Simulation summary

r2SCAN meta-GGA run on Ga2Ca5As6 (space group Pbam) finished: elastic constant (C11) = 113 GPa, elastic constant (C12) = 22.8 GPa, elastic constant (C13) = 24.0 GPa, elastic constant (C22) = 102 GPa, elastic constant (C23) = 31.1 GPa, elastic constant (C33) = 120 GPa
r2SCAN meta-GGA run on Na2In2B2P4O16(OH)2 (space group P21/c) finished: elastic constant (C11) = 124 GPa, elastic constant (C12) = 39.1 GPa, elastic constant (C13) = 34.0 GPa, elastic constant (C22) = 155 GPa, elastic constant (C23) = 46.0 GPa, elastic constant (C33) = 106 GPa
r2SCAN meta-GGA run on RuNiMg4La2 (space group Amm2) finished: elastic constant (C44) = 6.1 GPa, elastic constant (C55) = 32.9 GPa, elastic constant (C66) = 52.1 GPa
r²SCAN+rVV10 run on B2 lead selenide finished: elastic constant (C11) = 117 GPa, elastic constant (C12) = 27.9 GPa, elastic constant (C44) = 7.7 GPa
r2SCAN meta-GGA run on B4TeO8 (space group C2/c) finished: elastic constant (C44) = 99.2 GPa, elastic constant (C55) = 135 GPa, elastic constant (C66) = 92.0 GPa, elastic constant (C15) = 14.5 GPa, elastic constant (C25) = 3.9 GPa, elastic constant (C35) = 38.1 GPa
r2SCAN meta-GGA run on Nb4AlC2 (space group Cmcm) finished: elastic constant (C44) = 97.7 GPa, elastic constant (C55) = 151 GPa, elastic constant (C66) = 176 GPa
r2SCAN meta-GGA run on scheelite-type silver periodate finished: elastic constant (C11) = 79.6 GPa, elastic constant (C12) = 43.6 GPa, elastic constant (C13) = 41.7 GPa, elastic constant (C33) = 63.2 GPa, elastic constant (C44) = 13.8 GPa, elastic constant (C66) = 15.4 GPa
r²SCAN+rVV10 run on C6H18Cl4P2Si (space group P2_1/c) finished: elastic constant (C46) = -0.1 GPa